Computed values

4H-SiC (P63mc) with V on 2.78% of the Si sites (1.3×10²¹ cm⁻³) (periodic array of neutral dopants, site beside 4 C (quasi-cubic), at the undoped r2SCAN lattice, site symmetry m, no spin-orbit coupling) was studied in r2SCAN (remark: not checked against measurements; another form is close in energy, and other methods may prefer it), where its share of the conduction band edge on V equals 31 % and its spin splitting of the conduction band edge (minority minus majority) equals 0.054 eV. rhombohedral InGaZnO4 (R3m) with V substituting for 11.1% of the Zn (1.4×10²¹ dopants per cm³) (non-SOC calculation, crystal with distinct Ga and Zn layers, ordered array of charge-neutral dopants, undoped lattice constants from r2SCAN) was studied in TASK on r2SCAN geometries (remark: not checked against measurements), where its share of the conduction band edge on V equals 0.5 % and its spin splitting of the conduction band edge (minority minus majority) equals 0.026 eV.